First-principles data

compound  symmetry  case  method  E$_{surf}$ [J m⁻²]
spinel cadmium thiochromite  Fd$\bar{3}$m  (111) surface plane  r²SCAN  1.0